First-principles data

compound; space group; theory; result
MoZrB3; No. 63; DFT (r2SCAN); "average net Bader charge per Zr atom 1.68 e; average net Bader charge per Mo atom 0.74 e; average net Bader charge per B atom -0.81 e"
AlCa11As9; No. 45; DFT (r2SCAN); "average net Bader charge per Ca atom 1.40 e; average net Bader charge per Al atom 1.83 e; average net Bader charge per As atom -1.92 e"